Simulation summary

At the DFT (PBE) level, ordered In0.5Al0.5N [P3m1] shows a lowest Γ-point phonon frequency excluding acoustic modes (imaginary reported as negative) of 66.74 cm⁻¹.
According to PET-OMat-S (machine-learned potential), CrMnPBi [P3m1] has a lowest Γ-point phonon frequency excluding acoustic modes (imaginary reported as negative) of 89.78 cm⁻¹.